DFT (LDA) run on rhombohedral In3Al4P3As4 (R3m, No. 160) finished: me* = 0.08 m₀
DFT-PBEsol run on rhombohedral Ba3Au2 (R-3, No. 148) finished: lattice parameter along the a axis = 9.947 Å, c-axis length = 18.85 Å, density = 7.455 g/cm^3, mean nearest-neighbour distance = 3.307 Å, shortest bond length from Au to its first coordination sphere = 3.286 Å, maximum first-shell bond length around gold = 3.737 Å